Calculated properties

- SbPS3 [Pmn2_1]: rev-vdW-DF2 conduction-band effective mass 0.68 m_e
- Sn2Pd4La [P4_2/mnm], (100) face, film thickness 8.0 Å: WC mean density of states in a window of roughly ±0.2 eV centred on EF 0.515 states/eV per atom
- PtTeCl2 [P-1], ultrathin sheet, 4-layer: rev-vdW-DF2 conduction band minimum below the vacuum level 5.68 eV
- LaPd5Ag2 [I4/mmm]: GGA-PBEsol V/N 16.7 Å3/atom
- AlGa4La5 [P4/mmm]: r²SCAN E_form -0.58 eV/atom
- Pb3TiCa2O10 [P-1]: GGA-PBEsol theoretical energy gap 0.69 eV
- Zr2HfS4Se2 [P-3m1], neutral zirconium antisite on the hafnium site, 63-atom host supercell, chemical potentials taken from the elemental phases: HSE06+D3(BJ) (remark: doubtful: it includes the strain energy of another functional's geometry) ΔEf 0.04 eV
- CrCuS2 [R3m], (11-20) face, film thickness 6.9 Å: GGA-PBEsol magnetic moment 0.75 μ_B/atom
- Cd2Hg [I4/mmm]: r2SCAN+rVV10 mean density of states in a window of roughly ±0.2 eV centred on EF 0.279 states/eV per atom, avg. Fermi velocity vF 12.95 10⁵ m/s
- Al4Pt2RhRu [P4mm], neutral platinum monovacancy (next to 8 Al, 5 Pt and 1 Ru), 32-atom host supercell, chemical potentials taken from the elemental phases: r²SCAN ΔEf 1.79 eV
- Ir5V [Cmmm]: GGA-PBEsol bulk modulus B0 363 GPa
- Ti3Si5C8 [Pm], P substituting for C (site 3 of 8), 1 in 16: GGA-PBEsol (remark: doubtful) total magnetization of the cell 0.257 Bohr magnetons, maximum local spin moment 0.029 Bohr magnetons